Calculated properties

TaRhIrPd (Pmmm) was studied in r²SCAN, where its permittivity at 633 nm (ε1) equals 23 and its permittivity at 633 nm (ε2) equals 34.
Within r²SCAN, InMg2Y2 (R-3m, #166) is found to have a permittivity at 633 nm (ε1) of -4.0 and a permittivity at 633 nm (ε2) of 13.
Within r²SCAN, Zr5Si3 (I4/mcm, #140) is found to have a permittivity at 633 nm (ε1) of 5.0 and a permittivity at 633 nm (ε2) of 17.
CrVSi4 (C2/m, #12) was studied in r²SCAN, where its permittivity at 633 nm (ε1) equals 18 and its permittivity at 633 nm (ε2) equals 10.
Within r²SCAN, Sr2Ir2Al (C2/c) is found to have a permittivity at 633 nm (ε1) of 2.6 and a permittivity at 633 nm (ε2) of 15.
In3Ag3Ca (Pmmn, #59) was studied in r²SCAN, where its permittivity at 633 nm (ε1) equals -14 and its permittivity at 633 nm (ε2) equals 16.
Within r²SCAN, Rh2Sr2P (C2/c, #15) is found to have a permittivity at 633 nm (ε1) of 3.3 and a permittivity at 633 nm (ε2) of 18.
Within r²SCAN, Y2Ni2Ag (Cmmm) is found to have a permittivity at 633 nm (ε1) of -4.4 and a permittivity at 633 nm (ε2) of 18.